| compound | symmetry | system | method | average DOS within approximately ±0.4 eV of the Fermi level [states/eV per atom] |
|---|---|---|---|---|
| HfTi4N5 | R-3m | - | PBEsol | 0.381 |
| MoAs | P6<sub>3</sub>/mmc, hexagonal | molybdenum-site tungsten (site 2 of 2), sublattice concentration 1/16 | PBEsol | 0.475 |